compound & space group & case & theory & remark & result \\
\hline
alpha-gallium mononitride & - & nickel substituting for gallium (Ni$_{\mathrm{Ga}}$), q = -1, S = 2/2, n$_{def}$ = 1×10²⁰ cm⁻³, without phonon–carrier scattering, orientational average & HSE06 (partly with r2SCAN force constants) + T-matrix and Boltzmann transport & the same calculation in r2SCAN missed its lab check on dopants that give free carriers; the defect's scattering is probably a little low; leaves out scattering by the defect's spin or reorientation; from a small supercell, whose images affect the defect strongly & suppression of the phonon thermal conductivity at 300 K 46 %; additional thermal resistivity at 300 K 3.5 m K/kW \\
cubic AlSc & No. 221 & argon interstitial migration & r2SCAN+rVV10 on rescaled r2SCAN geometries & not checked against measurements; the whole cell distorts at a saddle, so it may depend much on the cell's size & classical energy barrier to three-dimensional migration (no ZPE) 0.75 eV; ZPE-corrected 3D migration barrier (ZPE from r2SCAN) 0.74 eV \\
a-Ga-Zn-O (cation ratio Ga:Zn = 2:1) & - & Zn atom (bonded to 5 O; to 4 O without the defect; 3.92 Å from the defect) at an O vacancy with one H 2.0 Å away (charge -1; as H on metal; the missing O was bonded to 2 Ga and 2 Zn; the metals nearest to the vacant site are Ga at 1.5 Å, Zn at 1.6 Å, Ga at 2.0 Å, Zn at 2.7 Å and Zn at 2.8 Å) & HSE06 on r2SCAN geometries & such values missed their lab check; a learned potential made the glass; metals trap two of the electrons & QCC C_Q for Zn-67 25.7 MHz \\
Ti2AlC & P63/mmc & Cl trapped at a vacancy of Ti, Cl next to 3 Ti, one Al atom moved from its own site to a site of Ti, including the vacancy's formation, Cl taken from HCl with release of H2, removed Ti referred to the pure element & r2SCAN+rVV10 on rescaled r2SCAN geometries & not checked against measurements & solution energy E$_{sol}$ excluding zero-point energy 2.45 eV; heat of solution with the ZPE correction calculated in r2SCAN 2.43 eV \\
O_i defect in amorphous In-Ga-Zn oxide, cation ratio In:Ga:Zn = 1:4:1 & - & site average & HSE06 (relaxed in HSE06) & a learned potential made the glass; not checked against measurements; it may sooner change its charge at some sites; a lower hop is often missed & lowest single-hop barrier (charge -2, the spare oxide ion moves on) 0.87 eV \\
clean m-ZrO$_{2}$($\bar{1}$11) & - & reaction Ti(OiPr)4 → Ti(OiPr)3* + OiPr* (dissociative adsorption), simulation cell of area 1.33 nm² & r2SCAN+rVV10 & not checked against measurements & reactant adsorption energy (negative if bound) -3.85 eV; reaction energy relative to the separated reactants -3.70 eV; reaction energy referenced to the separated reactants, for the most favourable site found -3.79 eV \\
bare InAs(110) & - & N atom (in NH2; bonded to 2 H, and to In of the surface) of the adsorbed product of the step NH3 → NH2* + H* (NH3 dissociates at a bond to H), coverage 0.64 per nm² & HSE06 ΔSCF on r2SCAN+rVV10 geometries & not checked against measurements; the product may have lower forms & E$_{B}$(N 1s) − E$_{B}$(N 1s of N bonded to 3 H in gas-phase NH$_{3}$) -4.12 eV \\
Si(OH)F$_{2}$–OSiH$_{3}$ + H2O (aqueous Si–O cleavage, SiO$_{2}$ cluster model) & - & with 1 more explicit water, in pure H2O, adduct-forming associative path & DLPNO-CCSD(T)/CBS//B3LYP-D4 plus ωB97M-V/SMD solvation & this method missed its lab check; in ωB97M-V/SMD it lies below a neighboring minimum, so is no barrier from that side & Gibbs energy ΔG of transition state 3 (hydrogen transfer step) with respect to infinitely separated reactants at 25 °C 66.8 kJ/mol; ΔG(TS4) vs. separated reactants (Si–O cleavage, 25 °C) 46.4 kJ/mol \\
perovskite SrZrO3 with 2 In for Zr and 1 O vacancy in 8 formula units & - & lowest arrangement found, stress-free, space group Pm, pseudocubic axes a ≤ b ≤ c & PBEsol on r2SCAN+rVV10 geometries & not checked against measurements & average indium Born charge along a 2.22 e; site-averaged b-axis Born effective charge of indium 3.71 e; mean cc component of the Born effective charge tensor of In 3.75 e; average oxygen Born charge along a -2.60 e; site-averaged b-axis Born effective charge of oxygen -2.68 e; mean cc component of the Born effective charge tensor of O -2.68 e \\
O-vacancy–F complex near the SiO$_{2}$/Si$_{0.75}$Ge$_{0.25}$(001) interface (Si$_{0.75}$Ge$_{0.25}$ strained to Si) & - & 0.4 angstroms inside the SiO$_{2}$ (amorphous) from interface 1 & r2SCAN & one site in one model; not checked against measurements & F binding energy at fixed charge state q = +1 (free-atom reference, positive = bound) 7.46 eV; binding energy of F in the p-type limit (E$_{F}$ at the Si$_{0.75}$Ge$_{0.25}$ VBM, free-atom reference, positive if bound) 4.56 eV \\
W substituting for Ru at the Σ7 (321)[-111] symmetric tilt grain boundary in CsCl-type RuAl & - & 1.0 solute atoms per nm² & r2SCAN & not checked against measurements & minimum E$_{seg}$ with respect to an equivalent bulk RuAl site (negative if bound) -0.56 eV \\
clean NiSi(010) slab (Miller indices referred to the Pnma cell with b shortest) & - & C atom (in C3H10NSi; bonded to 3 H and Si; one of 3 alike) of reacted SiMe3(NHSiMe3) (split into C3H9Si (on Si) and C3H10NSi (on Si)), θ = 0.44 nm⁻² & RPBE ΔSCF on r2SCAN+rVV10 geometries & not checked against measurements; the thin slab distorts; the surface is metastable, as it has a lower form; other products may be lower; a charge-transfer final state, so the main line may lie higher & core-level C 1s binding-energy shift (relative to C bonded to 3 H and Si in gaseous SiMe3(NHSiMe3), after adding the adsorbate-free surface's work function) -0.63 eV \\